Simulation summary

Within r²SCAN, Mn2CrGeS6 [R3] (remark: metallic, and in good metals electrons carry most of the heat) is found to have a bulk over shear modulus of 2.14, a longitudinal sound speed of 5.86 km/s, a transverse sound speed of 3.14 km/s, a mean sound speed of 3.51 km/s, a Debye temperature of 399 K and a minimum lattice thermal conductivity of 0.98 W/(m K).
Al2Ge2O7 [P21/c] was studied in r²SCAN, where its bulk over shear modulus equals 1.93, its longitudinal sound speed equals 7.37 km/s, its transverse sound speed equals 4.08 km/s, its mean sound speed equals 4.55 km/s, its Debye temperature equals 602 K and its minimum lattice thermal conductivity equals 1.7 W/(m K).
Within r2SCAN+U, GaMoF6 [R-3] is found to have a bulk over shear modulus of 1.06, a longitudinal sound speed of 4.12 km/s, a transverse sound speed of 2.66 km/s, a mean sound speed of 2.92 km/s, a Debye temperature of 373 K and a minimum lattice thermal conductivity of 0.96 W/(m K).
ZrAu6Zn [C2/m] was studied in r²SCAN (remark: metallic, and in good metals electrons carry most of the heat), where its bulk over shear modulus equals 5.31, its longitudinal sound speed equals 3.42 km/s, its transverse sound speed equals 1.33 km/s, its mean sound speed equals 1.50 km/s, its Debye temperature equals 172 K and its minimum lattice thermal conductivity equals 0.50 W/(m K).